Simulation summary

formula & case & method & remark & result \\
\hline
amorphous 2:1:3 indium-gallium-zinc oxide & O atom (bonded to 1 Ga and 3 Zn; 3.48 Å from the defect) at an O vacancy (charge 0; the missing O was bonded to 2 In and 1 Zn; nearest metals Zn at 1.3 Å, In at 2.1 Å, In at 2.2 Å, Ga at 2.9 Å and Ga at 3.0 Å) & LAK on r2SCAN geometries & such values missed their lab check; a learned potential made the glass & C_Q(¹⁷O) -2.73 MHz \\
amorphous 5:1:3 indium-gallium-zinc oxide & O atom (bonded to 2 In and 2 Zn; 3.16 Å from the defect) at interstitial H (charge -1; as a hydroxyl; nearest metals In at 2.3 Å, Zn at 2.5 Å, In at 2.5 Å, In at 2.7 Å and Zn at 3.0 Å) & r2SCAN & such values missed their lab check; a learned potential made the glass; metals trap two of the electrons, and in HSE06 such forms are almost never as stable as charge +1; includes a lasting rearrangement of the glass & C_Q(¹⁷O) 2.06 MHz; asymmetry η$_{Q}$ of the quadrupole coupling tensor 0.41 \\
amorphous In-Zn-O with In:Zn = 5:1 & O atom (bonded to 4 In; 2.55 Å from the defect) at an O vacancy holding two H (charge 0; as two H on metals; the missing O was bonded to 2 In and 1 Zn; nearest metals Zn at 1.9 Å, In at 2.2 Å, In at 2.4 Å, Zn at 3.2 Å and In at 3.4 Å) & r2SCAN & such values missed their lab check; a learned potential made the glass; the structure isn't a minimum in HSE06 & C_Q(¹⁷O) -3.45 MHz; asymmetry η$_{Q}$ of the quadrupole coupling tensor 0.82 \\
amorphous 4:1:1 indium-gallium-zinc oxide & O atom (bonded to 3 In and 1 Zn; 2.83 Å from the defect) at an O vacancy (charge 0; the missing O was bonded to 2 In, 1 Ga and 1 Zn; nearest metals Zn at 1.7 Å, Ga at 1.7 Å, In at 2.4 Å, In at 2.4 Å and Ga at 3.3 Å) & LAK on r2SCAN geometries & such values missed their lab check; a learned potential made the glass & C_Q(¹⁷O) 3.78 MHz \\
amorphous In-Zn-O with In:Zn = 1:3 & O atom (bonded to 4 Zn at 1.89 to 2.02 Å), defect-free quenched configuration #6 & LAK on r2SCAN geometries & such values missed their lab check; a learned potential made the glass & C_Q(¹⁷O) -2.46 MHz \\
amorphous In-Ga-Zn oxide (In:Ga:Zn = 1:4:1) & O atom (bonded to 2 Ga and 1 Zn; 2.02 Å from the defect) at an O vacancy (charge 0; the missing O was bonded to 1 In, 1 Ga and 1 Zn; nearest metals Ga at 1.5 Å, In at 1.8 Å, Zn at 2.5 Å, Ga at 3.3 Å and Ga at 3.5 Å) & r2SCAN & such values missed their lab check; a learned potential made the glass & C_Q(¹⁷O) 5.70 MHz; asymmetry η$_{Q}$ of the quadrupole coupling tensor 0.19 \\
amorphous In-Ga-O with In:Ga = 1:2 & O atom (bonded to 3 Ga; 3.79 Å from the defect) at an O vacancy holding one H (charge +1; as H on metal; the missing O was bonded to 3 Ga; nearest metals Ga at 1.6 Å, Ga at 2.8 Å, Ga at 2.9 Å, In at 3.1 Å and Ga at 3.5 Å) & LAK on r2SCAN geometries & such values missed their lab check; a learned potential made the glass & C_Q(¹⁷O) 5.72 MHz \\
amorphous In-Ga-Zn oxide (In:Ga:Zn = 1:3:2) & O atom (bonded to 1 In and 2 Ga at 1.82 to 2.15 Å), defect-free, quenched sample 6 & LAK on r2SCAN geometries & such values missed their lab check; a learned potential made the glass & C_Q(¹⁷O) 3.92 MHz \\